Calculated properties

With ωB97M-V/SMD//B3LYP-D4, we obtain for the transition state of the aqueous hydrolytic cleavage of Ge-Si in Ge(SiH3)(OH)2-SiH3 (SiGe model cluster) (1 further explicit water, in pure water, direct path with no adduct; at this point: Ge-O forms, Ge-Si breaks and H transfer) a Ge–Si(leaving group) Wiberg bond index of 0.19, a net atomic charge of the germanium centre from intrinsic atomic orbitals of 1.26 e, an IAO partial charge of the leaving silicon atom of -0.24 e and a Wiberg bond index of the forming Ge–O bond of 0.50.